Computed values

Within r2SCAN+D3(BJ)-ATM, orthorhombic perovskite calcium zirconium trioxide is found to have a ΔHf of -3.64 eV per atom. Measurements on it find a formation enthalpy of -1766.9 kJ/mol (298 K).
Within r²SCAN, Ca5Mg (P-62m) is found to have a ΔHf of 0.02 eV per atom.
Ba2Cd3Ag (R-3m) was studied in r²SCAN, where its ΔHf equals -0.27 eV per atom.
PdPtNi2Te8 (C2/m) was studied in r²SCAN (remark: doubtful: it includes the strain energy of another functional's geometry), where its ΔHf equals -0.29 eV per atom.
Zr4ZnSiC2 (P-6m2) was studied in PBEsol, where its ΔHf equals -0.70 eV per atom.
Within PBEsol, Au3CuAg2 (C2/m) is found to have a ΔHf of -0.03 eV per atom.
Si3Sb4 (P63/m) was studied in HSE06, where its ΔHf equals 0.41 eV per atom.
Within LDA, Ir3CuAl4 (P4/mmm) (remark: doubtful: it includes the strain energy of another functional's geometry) is found to have a ΔHf of -0.79 eV per atom.
V4GaGe (P4/mmm) was studied in SevenNet-l3i5 (machine-learned potential), where its ΔHf equals -0.24 eV per atom.
CuAl2SbSe2 (I-4m2) was studied in PET-OMAD-S (machine-learned potential), where its ΔHf equals -0.39 eV per atom.
Within r²SCAN, ordered Na0.8K0.2I (Immm) is found to have a ΔHf of -1.63 eV per atom.
Within r²SCAN, YCuSe2 (P2/m) is found to have a ΔHf of -1.44 eV per atom.
Tl2ZnF4 (I4/mmm) was studied in r²SCAN, where its ΔHf equals -2.23 eV per atom.
Within TPSS, RuCu2Al (F-43m) is found to have a ΔHf of -0.15 eV per atom.
Within PBEsol, Zr4Ta4Si3Ge (I4mm) is found to have a ΔHf of -0.74 eV per atom.
Within HSE06, Cs2CdGeCl6 (Fm-3m) is found to have a ΔHf of -1.48 eV per atom.